Simulation summary

Formula, Symmetry, Case, Method, Remark, Result
W_2 on clean GaN(10-10), -, -, r2SCAN+rVV10, "this method missed its lab check; reactions weren't searched for, so a lower one may exist", energy of a surface-bond-breaking form relative to the ground-state intact form -0.24 eV
RhH(PF3)4* dissociation to Rh(PF3)4* + H* on the RhAl(110) surface exposing both Al and Rh, -, -, harmonic transition-state theory on optB88-vdW//rev-vdW-DF2, the same calculation in rev-vdW-DF2 missed its lab check on barriers; further bonds break past the saddle, "log10 of the forward rate constant in s⁻¹ at 200 °C 10.4; log10 of the forward rate constant in s⁻¹ at 300 °C 10.8; log10 of the forward rate constant in s⁻¹ at 400 °C 11.1; common logarithm of the rate constant of the back reaction in s⁻¹ per site, at 300 °C and unit coverages 0.4; log10 of the reaction probability per gas-surface collision at 300 °C -0.6"
MnP-type ZrTe, Pnma, "r2SCAN structure, axes b < c < a", DFT-HSE06, -, G/A (ballistic) across (001) 0.130 ×10¹⁵ S/m²; G/A (ballistic) across (100) 0.160 ×10¹⁵ S/m²; G/A (ballistic) across (010) 0.191 ×10¹⁵ S/m²; G/A (ballistic) across (110) 0.190 ×10¹⁵ S/m²; G/A (ballistic) across (101) 0.142 ×10¹⁵ S/m²; G/A (ballistic) across (011) 0.179 ×10¹⁵ S/m²
"Ge(110), with one H on each top Ge atom", -, "etch step (*Ge)(*GeH)2GeH + HCl(g) → (*Ge)(*GeH)GeHCl + *GeH2 (HCl breaking the Ge-Ge chain bond), 1.36 nm² cell", transition-state theory on RPBE//r2SCAN+rVV10, r2SCAN+rVV10 missed its lab check on barriers, log10 of the reaction rate per free site in s⁻¹ from the gas phase at 1 Torr and 25 °C -29.9; log10 of the reaction rate per free site in s⁻¹ from the gas phase at 1 Torr and 250 °C -15.5; log10 of the reaction rate per free site in s⁻¹ from the gas phase at 1 Torr and 600 °C -7.8
unsupported (001) nanosheet comprising 4 cationic layers of m-HfO2 (P21/c), -, "in-plane lattice relaxed, with areas as cut, bare", r2SCAN+rVV10, "this method missed its lab check; the film left that phase as it relaxed, and what it became depends on the search", percent change in the distance between cation planes 1 and 2 with respect to the bulk (counting inward from each surface and averaging the two) -7.0 %; percent change in the distance between cation planes 2 and 3 with respect to the bulk (counting inward from each surface and averaging the two) 10.7 %
reaction 69/4 Mo3Si(s) + Mo(C6H6)2(g) → 23/4 Mo5Si3(s) + 12 Mo2C(s) + 6 H2(g), -, -, r2SCAN+rVV10//rev-vdW-DF2, "this method missed its lab check, putting depositions too far uphill", "electronic energy change of the reaction, ΔE -2.80 eV; ΔG at 200 °C with each gas at 1 bar -7.38 eV; ΔG at 300 °C with each gas at 1 bar -8.02 eV; ΔG at 400 °C with each gas at 1 bar -8.68 eV"
"Y,Si-codoped polar orthorhombic (Pca2_1) ZrO2 with Y on 6.25% and Si on 3.12% of the cation sites and compensating vacancies on 1.56% of the O sites", -, "stress-free, one quasi-random Zr29Y2SiO63 cell, lowest unconstrained path found for polarization reversal in 32 formula units", r2SCAN+rVV10, -, volume per cation at the transition state 34.12 Å3; calculated band gap (at the transition state) 3.99 eV
HfO2 (polar orthorhombic Pca2₁) doped with Al on 12.5% of the cation sublattice and charge-balanced by vacancies on 3.12% of O sites, -, "(001) film at +2% biaxial strain, one quasi-random Hf28Al4O62 cell, single domain, axis 1 the long one and 3 along the polarization as counted from fluorite", r2SCAN+rVV10, not checked against measurements; a more distorted form of the stress-free polar phase is lower, elastic constant C44 80 GPa; elastic constant C55 22 GPa; elastic constant C66 67 GPa
Co(tmeda)Cl adsorbed on Al/Co-terminated CoAl(110), -, tmeda: tetramethylethylenediamine, rev-vdW-DF2, "some starts fell apart, so it may be short-lived", Co–Cl bond distance in the adsorbate 2.31 Å
a-In–Ga–Zn–O with cation ratio In:Ga:Zn = 2:1:3, -, "O atom (bonded to 1 In, 1 Ga and 2 Zn at 1.90 to 2.23 Å), defect-free, quenched sample 2", r2SCAN with semicore states, such values missed their lab check; a learned potential made the glass, nuclear quadrupole coupling constant C_Q of ¹⁷O 4.03 MHz
the reaction Al(CH3)3* → Al(CH3)2* + CH3* on Al-terminated RuAl(100), -, -, RPBE//rev-vdW-DF2, this method puts whole depositions too far uphill, ΔE_rxn (species adsorbed separately) 0.24 eV
cyclo[CH(SiH2)CHCHCHCH] adsorbed on Si-terminated hexagonal MoSi2(10-11), -, -, RPBE//rev-vdW-DF2, the same calculation in rev-vdW-DF2 missed its lab check, "formation energy (gas-phase references: SiH4, CH4, H2) 6.28 eV"